Calculated properties

At the DFT (LDA) level, Ag$_{2}$ZnGeTe$_{4}$ (space group I$\bar{4}$2m) shows a lowest zone-center optical phonon frequency (negative if imaginary) of 34.52 cm^-1. At the DFT-PBEsol level, RhAg$_{2}$Ga (space group P4/mmm) shows a lowest zone-center optical phonon frequency (negative if imaginary) of 103.0 cm^-1. At the SevenNet-0 (machine-learned potential) level, Pd$_{4}$AuSn (space group C2/m) (ε_[001] = +0.75%, uniaxial) shows a lowest zone-center optical phonon frequency (negative if imaginary) of 65.47 cm^-1. At the SevenNet-l3i5 (machine-learned potential) level, SrCu (space group R$\bar{3}$m) (ε_[0001] = -2%, uniaxial) shows a lowest zone-center optical phonon frequency (negative if imaginary) of 71.91 cm^-1.